| Crystal | Space group | System | Method | Remark | Result | experiment |
|---|---|---|---|---|---|---|
| Ru3Pt2Ag | Cm | (001) plane strained biaxially by +1% | r²SCAN | - | calculated electronic band gap 0.00 eV | - |
| LaCuGa | P63/mmc | - | PET-OMAD-S (machine-learned potential) | - | heat of formation -0.43 eV/atom | - |
| TaWAs2 | Imm2 | - | GGA-PBEsol | - | elastic-constant Debye temperature TD 393.5 K | - |
| BaLaFeTaO6 | Cm | - | r²SCAN | - | D(E) averaged from about 0.2 eV below to about 0.2 eV above EF 0.370 states/eV per atom; spin polarization near the Fermi level -100 %; highest spin magnetic moment among all atomic sites 3.690 μ_B | - |
| ordered Sn0.5Ge0.5O2 | Cmmm | - | GGA-PBEsol | - | cell volume per atom 10.8 Å3/atom | - |
| C12H16CdN2S8 | C2/m | +0.8% biaxial strain in the (010) plane | r²SCAN+rVV10 | doubtful | harmonic mean of the directional hole effective masses 3.078 m_0 | - |
| Ti4IrNi3 | R-3m | (0001) plane strained biaxially by -1.6% | HSE | - | calculated electronic band gap 0.00 eV | - |
| anatase-type SnO2 | - | using the ZrO2 cell parameters | GGA-PBEsol | - | frequency of the lowest Γ-point optical mode (negative values denote imaginary frequencies) 141.8 cm^-1; ⟨ε∞⟩ 4.420; n_avg (long-wavelength limit, mean over directions) 2.102 | unstrained SnO2 (rutile, P42/mnm): electronic permittivity = 4, refractive index = 2.006 |